DFT results

Formula; Space group; Case; Functional; Result; measured
tetragonal potassium niobate; -; -; GGA-PBEsol; "lattice parameter a 3.970 angstrom; lattice parameter c 4.061 angstrom; mass per unit volume 4.670 g/cc; nearest-neighbor distance averaged over all atoms 2.097 angstrom; average nearest-neighbor distance around Nb (CN = 6) 2.004 angstrom"; "a = 3.997, c = 4.064 Å (tetragonal, phase above 224 C); KNbO3 (orthorhombic, Amm2): density 4.621 g/cm³ (single crystal)"
InGa3Te2Se2; P3m1; Sb_{Te} (next to 3 Ga), site fraction 1/8; PBE+D3(BJ); "lattice parameter a 3.966 angstrom; lattice parameter c 16.34 angstrom; mean distance between the dopant and its 3 nearest neighbours 2.631 angstrom; relative change in volume per atom -1.147 %"; -
KSbSe2; P2/c; Br_{Se} (site 2 of 2), site fraction 1/16; GGA-PBE; "lattice parameter a 6.605 angstrom; b-axis length 6.646 angstrom; lattice parameter c 13.65 angstrom; mean nearest-neighbor distance dNN of the dopant site 3.259 angstrom; relative change in volume per atom -0.694 %"; -
InScN2; P4/mmm; Ti_{Sc}, site fraction 1/8; GGA-PBEsol; "lattice parameter a 3.209 angstrom; lattice parameter c 4.593 angstrom; mean distance between the dopant and its 6 nearest neighbours 2.195 angstrom; relative change in volume per atom -0.980 %"; -